First-principles data

At the r2SCAN level, gallium on a lattice site neighboring nitrogen on a lattice site in Ge-I (ground-state configuration in each charge state) shows a relaxation volume (charge -2, Fermi level at the valence band top) of -16.8 Å³, a relaxation volume (charge -2, Fermi level at the conduction band bottom) of -31.7 Å³, a slope of the formation energy with tensile biaxial strain in the (001) plane (charge -2, Fermi level at the valence band top, minimum over orientations) of 87 meV/%, a slope of the formation energy with tensile biaxial strain in the (001) plane (charge -2, Fermi level at the valence band top, maximum over orientations) of 120 meV/%, a slope of the formation energy with tensile strain under uniaxial stress along [110] (charge -2, Fermi level at the valence band top, minimum over orientations) of -22 meV/% and a slope of the formation energy with tensile strain under uniaxial stress along [110] (charge -2, Fermi level at the valence band top, maximum over orientations) of 117 meV/%.
According to r2SCAN, an O atom (bonded to 1 In, 1 Ga and 2 Zn; 3.80 Å from the defect) at an O vacancy (charge 0; the missing O was bonded to 2 In and 1 Ga; nearest metals In at 1.4 Å, In at 2.3 Å, Ga at 2.4 Å, In at 3.1 Å and Zn at 3.2 Å) in amorphous phase of InGaZnO₄ (3 K/ps quench) (remark: not checked against measurements; a learned potential made the glass; with the core hole its sign may differ) has an initial-state O 1s binding-energy shift (relative to its element's mean in the defect-free film) of 0.38 eV and an initial-state O 1s binding-energy shift (relative to the same atom without the defect) of 0.04 eV.
According to HSE06, a lanthanum-on-zirconium substitution neighboring a fluorine interstitial defect in monoclinic O₂Zr [No. 14] (ground-state configuration in each charge state) (remark: not checked against measurements) has a lowest principal value of the elastic dipole (positive if it expands the crystal) (charge -2, Fermi level at the valence band top) of 14.6 eV, a middle principal value of the elastic dipole (positive if it expands the crystal) (charge -2, Fermi level at the valence band top) of 19.2 eV and a highest principal value of the elastic dipole (positive if it expands the crystal) (charge -2, Fermi level at the valence band top) of 26.7 eV.
According to r2SCAN-D4/SMD//B3LYP-D4, Si-N bond breaking by H2O (aqueous, Si3N4 cluster model Si(OH)₃-NHSi(OH)₃) (3 further explicit waters, in pure water, a second alternative to the lowest path found, associative path) (remark: this method missed its lab check; ωB97M-V's Si-N barriers are far below those from measured etch rates) has a Gibbs energy barrier at 25 °C (largest rise from the reactants or any minimum reached first) of 55.9 kJ/mol.
According to binary-encounter-Bethe (BEB) theory on G0W0 levels//ωB97X-D3(BJ), gaseous [CuH]2 (name: copper monohydride dimer) (remark: not checked against measurements) has a peak total electron-impact ionization cross section of 9.17 Å² and an electron energy at the peak of the ionization cross section of 118 eV.
According to one-shot HSE06 on r2SCAN+rVV10 orbitals and geometries, a free-standing rock-salt (Fm-3m) AlN(100) slab with 8 cation layers (2×2 in-plane cell, uptake of 3 H₂O per face per 32 Å²) (remark: this method missed its lab check; it may have no barrier to the lower form; sensitive to the arrangement of H; only metastable; the k-mesh can miss a band edge) has an ionisation energy (from the bulk band edge, mean of both faces) of 5.67 eV.
At the DD-PBE0 on HSE06 geometries level, Al on Si's site next to B on Si's site in HfSiO4 [I41/amd] (charge -1, spin 1/2, about Cs symmetry, nucleus: O with 1 B at 1.62 Å and 2 Hf at 2.31 to 2.36 Å, with the most spin) shows an isotropic ¹⁷O hyperfine coupling a of -55.1 MHz, an axial ¹⁷O hyperfine coupling b (A∥ = a + 2b) of -129 MHz, a quadrupole coupling eQVzz/h of ¹⁷O of -13.6 MHz and a net spin on the atom (in its Voronoi cell) of 0.863 electrons.
According to harmonic transition-state theory on optB88-vdW//rev-vdW-DF2, the dissociation step Al(C5H7O2)* → Al* + C5H7O2* (C5H7O2 = acetylacetonate) on Rh(100) (acac: acetylacetonate) (remark: the same calculation in rev-vdW-DF2 missed its lab check on barriers; DFT didn't follow the whole path) has a log10 of the forward rate constant in s⁻¹ (200 °C) of 2.7, a log10 of the forward rate constant in s⁻¹ (300 °C) of 4.5, a log10 of the forward rate constant in s⁻¹ (400 °C) of 5.9 and a log10 of the backward rate constant in s⁻¹ (300 °C, per site at unit coverages) of 9.5.
According to TASK, an O vacancy with 2 N in place of 2 O beside it near the interface of Al2SiO5 on GaN(0001) (0.8 Å deep in a-Al₂SiO₅ on Ga-face GaN (0001), interface 1) (remark: one site in one model; includes a wider rearrangement of the stack; its depth differs with its charge; the same calculation in HSE06 missed its lab check) has a transition level above valence band of GaN (0/-1) of 2.21 eV and a transition level above valence band of GaN (-1/-2) of 2.27 eV.
According to rev-vdW-DF2, the dissociation of adsorbed (CH₃)₃CNH₂ into CH₃C(CH₂)(CH₃)NH₂* and H* on Ru(0001) bearing 1.3 2,3-dimethyl-1,3-butadiene per nm² (1.59 nm² cell, dmbd: 2,3-dimethylbutadiene) has a C-H distance in the transition state (breaking bond) of 1.54 Å, a magnitude of the transition state's imaginary frequency (rigid slab) of 991 cm-1, a net Bader charge on the adsorbate in the transition state of -0.09 e and a zero-point correction to the forward barrier of -0.16 eV.
According to r2SCAN+rVV10, one Ne atom on free-standing monolayer 1H-MoS2 with two S vacancies, one in each face and as close as they can be (at the transition state for passing through) (remark: bonds of the sheet break open) has a theoretical gap between the filled and empty levels at Γ (in a periodic sheet of 79 atoms) of 0.36 eV.
At the r2SCAN on HSE06 geometries level, an aluminum-on-hafnium substitution neighboring a sulfur-on-oxygen substitution in m-HfO₂ (charge 0, spin 1/2, on the O site with 3 Hf at a mean 2.08 Å, about C1 symmetry, nucleus: Hf with 6 O at 2.04 to 2.24 Å and 1 S at 2.71 Å, 2.71 Å from the atom with the most spin) (remark: this charge is never the stable one) shows a net spin on the atom (in its Voronoi cell) of 0.058 electrons.